Simulation summary

Sm5Zn [C2/m] / DFT (r2SCAN) / volume: 30.7 Å³/atom
Zn4SeS3 [R3m] / an optimally tuned hybrid (PBE-based, with a spin-orbit correction) / computed excess of the least direct gap over the band gap, by the optimally tuned hybrid: 0.00 eV
SrAg2GeTe4 [I222] / DFT (r2SCAN) / rise of the highest Raman-active line for 1% of linear compression: 2.20 cm⁻¹
wurtzite zinc(II) sulfide [P6₃mc], wavelength: 1064 / crystal optics for second-harmonic generation (r2SCAN's bands, shifted to HSE06's gap) / birefringence at 1064 nm: 0.021; vs experimental value: ZnS (wurtzite, P63mc): size of the birefringence 0.02
Ti2Pd3 [Cmcm] / DFT-PBEsol / shear modulus: 47 GPa / Young's modulus: 130 GPa
alpha-titanium silicocarbide / isotropic Eliashberg theory in PBEsol / superconducting temperature by isotropic Eliashberg theory: 0.0 K
Zr₆N [P3̄1m] / DFT (r2SCAN) / plasma energy in r2SCAN: 2.47 eV / resistivity at 300 K of a square wire 8 nm wide in r2SCAN: 100.4 μΩ cm / phonon-limited resistivity at 77 K by Ziman's formula in r2SCAN: 13.98 μΩ cm / Drude lifetime of the electrons at 300 K: 8.91 fs / rise of the phonon-limited resistivity with temperature at 300 K in r2SCAN: 0.364 % per K / ratio of the highest to the lowest resistivity by direction in r2SCAN: 1.24
MnBa₂O₃ [C2/c] / Meep, on r2SCAN with the gap of HSE06 / wire-grid extinction ratio at 365 nm: 1.8 dB / wire-grid transmittance at 365 nm: 92 %
BiMn2O5 [Pbam] / r2SCAN with the gap of HSE06, with independent particles / film's extinction coefficient k at 248 nm: 1.10 / film's refractive index n at 248 nm: 2.89
Be₂CdTe₃ [Cc] / hybrid DFT (HSE06) / net moment: 0.00 μB/atom
Cr₂InKO₈ [C2/m] / DFT (r2SCAN) / volume: 16.1 Å³/atom
Ga₂Si₂O₇ [C2/c] / hybrid DFT (HSE06) / energy of formation: -2.45 eV/atom
CuNiLaGe₂ [P4/nmm] / DFT (r2SCAN) / product of λ and the phonons' mean square energy in r2SCAN: 101 meV² / logarithmic mean energy of the phonons that couple in r2SCAN: 15.3 meV
AlB2-type yttrium diboride [P6/mmm] / anisotropic Eliashberg theory in r2SCAN / superconducting temperature by anisotropic Eliashberg theory in r2SCAN, with any correction for spin-orbit coupling: 1.1 K
NaDyCl4 [P-1] / r2SCAN+rVV10 / shear modulus: 14 GPa / Young's modulus: 37 GPa
RbPbIO6 [P6322] / r2SCAN with independent particles and HSE06's gap, where absorption reaches 1 per μm (remark: by direct transitions alone, 0.86 eV above the indirect gap) / photon energy at which absorption reaches 1 per μm: 4.02 eV